- α-cristobalite SiO2(101) with 4.9 single silanols per nm², surface O atom (bonded to H and Si, and to Hf of the adsorbate; level with the adsorbate-free surface's top heavy atom) beside the adsorbed product of the step O-Hf(NEtMe)3* + H2 → O-HfH(NEtMe)2* + HNEtMe (earlier: Hf(NEtMe)4 binds at O-H and loses NEtMe as HNEtMe), coverage 0.61 per nm²: HSE06 ΔSCF on r2SCAN+rVV10 geometries (remark: its lab check passed, but had no case like this; the product may have lower forms) core-level O 1s binding energy (from the vacuum level of the adsorbate-free surface, calibrated to one measured line) 538.96 eV, core-level O 1s binding-energy shift (relative to the substrate's own line) 1.00 eV